First-principles data

* Th diffusion along the coherent interface of Ir(111) with Ru(0001), 1:1 surface unit cells, twist angle 0°, in-plane strain in Ru of 0.5% and 0.5%: DFT-r2SCAN (remark: this method missed its lab check; an idealized interface) energy of substitutional Th above the most favourable Th configuration there 0.00 eV, substitutional thorium–iridium vacancy pair energy relative to the most stable thorium state there 0.41 eV